Computed values

amorphous indium gallium zinc oxide with an atomic ratio of In:Ga:Zn = 10:1:1, O atom (bonded to 3 In; 3.03 Å from the defect) at interstitial H (charge -1; as H on metal; nearest metals In at 1.8 Å, In at 2.1 Å, Ga at 2.9 Å, In at 3.6 Å and In at 3.7 Å)
functional: r²SCAN
remark: such values missed their lab check; a learned potential made the glass; usually not the lowest form at this charge
C_Q (e²qQ/h) of ¹⁷O: 3.95 MHz
quadrupolar asymmetry parameter η_Q: 0.20

amorphous indium gallium zinc oxide with an atomic ratio of In:Ga:Zn = 1:3:6, O atom (bonded to 1 Ga and 3 Zn at 1.87 to 2.03 Å), undefected host, quenched structure no. 4
functional: r2SCAN with semicore states
remark: such values missed their lab check; a learned potential made the glass
C_Q (e²qQ/h) of ¹⁷O: -1.31 MHz